DFT results

## cubic In-Nb-Cu compound InNbCu<sub>4</sub> (space group F-43m)
r²SCAN-L results
remark: doubtful: a missing or small moment may come from starting with too little spin, or none
formation energy per atom: 0.12 eV atom⁻¹

## SrAuIn2Ge (space group I4mm), -0.5% uniaxial strain along [110]
PBEsol results
volume: 24.0 Å^3/atom

## trigonal EuMn<sub>2</sub>Sb<sub>2</sub> (europium manganese antimonide) (space group P-3m1)
HSE06 results
remark: not the ground state; doubtful
volume: 29.1 Å^3/atom

## hexagonal WC (space group P-6m2), +2.4% uniaxial strain along [0001], other dimensions held
r2SCAN results
mean NN distance: 2.221 Å
minimum distance from W to its nearest neighbors: 2.221 Å
longest W–neighbour distance in the first coordination sphere: 2.221 Å

## tetragonal ordered ZnIn<sub>0.5</sub>Ga<sub>0.5</sub> (space group P4/mmm)
PBEsol results
volume: 17.9 Å^3/atom

## rhombohedral Bi<sub>3</sub>SbSe<sub>2</sub>Te<sub>4</sub> (space group R3m)
HSE06+D3(BJ) results
average electron effective mass: 0.13 m₀

## stannite-type copper manganese tin sulfide, biaxial ε<sub>∥</sub> = +0.5%, (110) plane
HSE06 results
computed band-gap energy: 1.26 eV
lab value: unstrained Cu2MnSnS4 (stannite, I-42m): band gap = 1.59 eV (direct)

## triclinic ordered YAl<sub>0.75</sub>Ga<sub>0.25</sub>O<sub>3</sub> (space group P-1)
B3LYP results
computed band-gap energy: 7.43 eV